First-principles data

* Hf2VS2Se4 [P-3m1]: r2SCAN+D3(BJ)+SOC density of states within about 0.2 eV of the Fermi energy 0.240 states/eV per atom, maximum atom-resolved spin moment 1.441 μ_B, magnitude of the largest atomic orbital magnetic moment 0.035 μ_B
* Ti2Nb3Cu5 [P4/mmm]: PBEsol+SOC density of states within about 0.2 eV of the Fermi energy 1.012 states/eV per atom
* TiSb (titanium monoantimonide) [P2_13], with the lattice vectors of ZrSb: HSE06 density of states within about 0.2 eV of the Fermi energy 0.474 states/eV per atom, GH 27.78 GPa, polycrystalline Young's modulus (Hill) 70.85 GPa, single-crystal elastic constant C11 98.05 GPa, single-crystal elastic constant C12 29.86 GPa, single-crystal elastic constant C44 24.21 GPa
* Y4PtAl3 [Pmm2]: HSE06 density of states within about 0.2 eV of the Fermi energy 0.484 states/eV per atom
* Fe6InSi [R-3m], with the lattice vectors of Fe6AlSi: LDA density of states within about 0.2 eV of the Fermi energy 0.824 states/eV per atom, spin polarization near the Fermi level -24.78 %, maximum atom-resolved spin moment 2.424 μ_B
* RuGaCl6 [R-3], (0001) in-plane biaxial strain of -1.5%: PBEsol density of states within about 0.2 eV of the Fermi energy 0.559 states/eV per atom, spin polarization near the Fermi level -57.20 %, maximum atom-resolved spin moment 0.610 μ_B, energy relative to the unstrained structure 1.997 meV atom⁻¹, average in-plane normal stress (+ tensile, − compressive) -1.092 GPa
* CrNi6Sn [P4/mmm], ε_[001] = -1%, uniaxial: LDA density of states within about 0.2 eV of the Fermi energy 0.948 states/eV per atom, spin polarization near the Fermi level 62.01 %, maximum atom-resolved spin moment 1.442 μ_B
* La5As4Sb [I4/mmm], (001) in-plane biaxial strain of +0.75%: r2SCAN density of states within about 0.2 eV of the Fermi energy 0.051 states/eV per atom, energy relative to the unstrained structure 1.667 meV atom⁻¹, average in-plane normal stress (+ tensile, − compressive) 1.159 GPa
* Zn2InSb2 [Fmm2]: PBEsol density of states within about 0.2 eV of the Fermi energy 0.355 states/eV per atom, energy relative to the P-3m1 phase 41.59 meV atom⁻¹
* SrScAg2Ga2 [P-3m1], +1.5% uniaxial strain along [0001]: PBEsol density of states within about 0.2 eV of the Fermi energy 0.523 states/eV per atom, energy relative to the unstrained structure 1.266 meV atom⁻¹, uniaxial normal stress (compression negative) 1.255 GPa
* Mn4GaGe3 [R3]: r2SCAN density of states within about 0.2 eV of the Fermi energy 0.564 states/eV per atom, spin polarization near the Fermi level -37.75 %, maximum atom-resolved spin moment 2.901 μ_B
* Hf3Zr3CoBi2 [P-62m]: PBEsol density of states within about 0.2 eV of the Fermi energy 0.741 states/eV per atom
* Sr3Al2Ge2 [Immm], (100) in-plane biaxial strain of -2.25%: LDA density of states within about 0.2 eV of the Fermi energy 0.298 states/eV per atom
* V4N3 [I4/mmm], with the lattice vectors of Nb4N3: BLYP density of states within about 0.2 eV of the Fermi energy 1.007 states/eV per atom
* LaP (lanthanum phosphide) [Fm-3m], with the lattice vectors of AmP: HSE06 density of states within about 0.2 eV of the Fermi energy 0.070 states/eV per atom
* BaMgCu2P2 [P-3m1], (10-10) in-plane biaxial strain of -3%: PBEsol density of states within about 0.2 eV of the Fermi energy 0.102 states/eV per atom, energy relative to the unstrained structure 15.06 meV atom⁻¹, average in-plane normal stress (+ tensile, − compressive) -4.441 GPa